We ran EAM (force field) on AgTi4 in R-3m and found that its mean atomic volume is 17.9 Å3/atom.
When O$_{12}$Sn$_{3}$SrTi$_{4}$ in Amm2, no. 38 (-1.5% axial strain along [010] at fixed cross-section) is calculated with hybrid DFT (HSE06), the calculated lowest direct band-gap energy E$_{dir}$ is 2.337 eV.
We ran hybrid DFT (HSE06) on Ga$_{2}$Pd$_{9}$Ta in I4/mmm, no. 139 (56% unlike-species pairs, I4/mmm ordering) and found that its calculated electronic band gap is 0.00 eV.
We ran hybrid DFT (HSE06) on EuHg in R-3m, no. 166 and found that its total magnetic moment per atom is 3.77 μB/atom.
We ran LAK on YInCu2O2Se2 in P4mm (remark: doubtful: it includes the strain energy of another functional's geometry) and found that its heat of formation is -1.49 eV per atom.
We ran DFT (PBEsol) on AuCo$_{2}$In$_{3}$Ni$_{4}$ in Pm, no. 6 and found that its N(E) within ~0.2 eV of E$_{F}$ is 1.075 states/eV per atom, its spin polarisation in the vicinity of the Fermi level is -54.28 % and its largest on-site spin moment is 1.849 μ_B.
We ran PET-OMat-S (machine-learned potential) on LiMgP in P4/nmm, no. 129 and found that its Voigt–Reuss–Hill shear modulus is 45.66 GPa, its VRH Young's modulus is 108.9 GPa, its elastic stiffness c11 is 137.0 GPa, its elastic stiffness c12 is 13.80 GPa, its elastic stiffness c13 is 30.31 GPa and its elastic stiffness c33 is 109.9 GPa.
When BaFeO$_{5}$Sr$_{2}$ in Immm, no. 71 (ferromagnetic (110) planes stacked antiferromagnetically) is calculated with hybrid DFT (HSE06) (remark: doubtful), the total magnetic moment per atom is 0.00 μB/atom.